We ran PET-OMAD-S (machine-learned potential) on monoclinic Nb3V3Ru2 in C2/m (m/n superlattice, m = 2, n = 2) and found that its shear modulus (Hill average) is 74.53 GPa, its Young's modulus (Hill average) is 199.3 GPa, its Poisson's ratio (Hill average) is 0.337, its longitudinal speed of sound in a polycrystal is 5.824 km/s, its transverse speed of sound in a polycrystal is 2.886 km/s and its elastic Debye temperature is 393.7 K.
When monoclinic In2Ga2AsPSb2 in P2 (m/n superlattice, m = 1, n = 1) is calculated with PBEsol, the shear modulus (Hill average) is 27.90 GPa, the Young's modulus (Hill average) is 71.62 GPa, the highest zone-centre vibration of the computed cell is 292.3 cm⁻¹, the Poisson's ratio (Hill average) is 0.283, the Vickers hardness (empirical estimate) is 4.213 GPa and the longitudinal speed of sound in a polycrystal is 4.135 km/s.
We ran PET-OMat-S (machine-learned potential) on FeRuSi4 in Pmma (2 + 2 superlattice) and found that its shear modulus (Hill average) is 92.23 GPa, its Young's modulus (Hill average) is 234.4 GPa, its Poisson's ratio (Hill average) is 0.271, its longitudinal speed of sound in a polycrystal is 7.308 km/s, its transverse speed of sound in a polycrystal is 4.099 km/s and its elastic Debye temperature is 569.3 K.
We ran PET-OMat-S (machine-learned potential) on cubic Mo6RhGa in Pm-3 and found that its shear modulus (Hill average) is 87.13 GPa, its Young's modulus (Hill average) is 231.6 GPa, its elastic constant C11 is 368.3 GPa, its elastic constant C12 is 154.6 GPa, its elastic constant C44 is 75.99 GPa and its highest zone-centre vibration of the computed cell is 257.4 cm⁻¹.
When B8 AlAs is calculated with GFN1-xTB (tight binding) (remark: doubtful: it relaxed to a cell whose proportions differ from the given one's by over 8%), the shear modulus (Hill average) is 26.91 GPa, the Young's modulus (Hill average) is 73.07 GPa, the elastic constant C11 is 107.8 GPa, the elastic constant C12 is 78.35 GPa, the elastic constant C13 is 57.22 GPa and the elastic constant C33 is 174.1 GPa. Measurements on AlAs (F-43m) find a shear modulus of 44 GPa and a Young's modulus of 116 GPa.
We ran PET-OMAD-S (machine-learned potential) on triclinic RhLiZnGa in P-1 (m/n superlattice, m = 2, n = 2) and found that its shear modulus (Hill average) is 38.62 GPa, its Young's modulus (Hill average) is 102.7 GPa, its Poisson's ratio (Hill average) is 0.330, its longitudinal speed of sound in a polycrystal is 4.500 km/s, its transverse speed of sound in a polycrystal is 2.269 km/s and its elastic Debye temperature is 317.7 K.
When orthorhombic Hf2TeSe in Pmc21 is calculated with MACE-MPA-0 (machine-learned potential) (remark: doubtful: it relaxed to a cell whose proportions differ from the given one's by over 8%), the shear modulus (Hill average) is 36.20 GPa, the Young's modulus (Hill average) is 96.02 GPa, the highest zone-centre vibration of the computed cell is 166.5 cm⁻¹, the Poisson's ratio (Hill average) is 0.326, the longitudinal speed of sound in a polycrystal is 3.634 km/s and the transverse speed of sound in a polycrystal is 1.846 km/s.
When tetragonal YSiGe in I-4m2 (m/n superlattice, m = 1, n = 1) is calculated with PET-OMat-S (machine-learned potential), the shear modulus (Hill average) is 22.83 GPa, the Young's modulus (Hill average) is 62.06 GPa, the highest zone-centre vibration of the computed cell is 366.9 cm⁻¹, the Poisson's ratio (Hill average) is 0.359, the longitudinal speed of sound in a polycrystal is 4.524 km/s and the transverse speed of sound in a polycrystal is 2.121 km/s.
We ran SevenNet-0 (machine-learned potential) on hexagonal Fe6RuIr in P-6m2 (m/n superlattice, m = 1, n = 1) and found that its shear modulus (Hill average) is 42.38 GPa, its Young's modulus (Hill average) is 116.3 GPa, its highest zone-centre vibration of the computed cell is 280.9 cm⁻¹, its Poisson's ratio (Hill average) is 0.372, its longitudinal speed of sound in a polycrystal is 4.369 km/s and its transverse speed of sound in a polycrystal is 1.975 km/s.
When WIr2Pt2 in P4/n (2 + 2 superlattice) is calculated with PET-OMat-S (machine-learned potential), the shear modulus (Hill average) is 136.8 GPa, the Young's modulus (Hill average) is 354.1 GPa, the Poisson's ratio (Hill average) is 0.294, the longitudinal speed of sound in a polycrystal is 4.729 km/s, the transverse speed of sound in a polycrystal is 2.555 km/s and the elastic Debye temperature is 342.8 K.
We ran PET-OMat-S (machine-learned potential) on hexagonal Y2Co3Ru3Ni4 in P6/mmm (m/n superlattice, m = 1, n = 1) and found that its shear modulus (Hill average) is 64.88 GPa, its Young's modulus (Hill average) is 170.5 GPa, its elastic constant C11 is 237.2 GPa, its elastic constant C12 is 127.9 GPa, its elastic constant C13 is 93.40 GPa and its elastic constant C33 is 268.2 GPa.
When tetragonal Ru2Co2Cu2AlGa in P4mm (m/n superlattice, m = 1, n = 1) is calculated with PET-OMat-S (machine-learned potential), the shear modulus (Hill average) is 61.94 GPa, the Young's modulus (Hill average) is 166.0 GPa, the elastic constant C11 is 189.9 GPa, the elastic constant C12 is 159.9 GPa, the elastic constant C13 is 158.5 GPa and the elastic constant C33 is 230.2 GPa.